Within DFT-PBEsol, Rb$_{2}$SCl$_{3}$I$_{3}$ [R3m] is found to have a density of 3.808 g cm⁻³, a mean nearest-neighbor separation of 2.736 Å, a length of lattice vector a of 7.611 Å, a lattice constant c of 18.00 Å and an average distance from the S site to its 3 nearest neighbors of 2.366 Å.